{"formula": "Mg2AlGeP", "sg": "P21/m", "xc": "r2SCAN", "density [g/cm³]": 2.994, "mean distance to the nearest neighbour [Å]": 2.504, "lattice constant a [Å]": 6.607, "lattice constant b [Å]": 3.878, "lattice constant c [Å]": 7.773, "β of the conventional cell [°]": 93.62}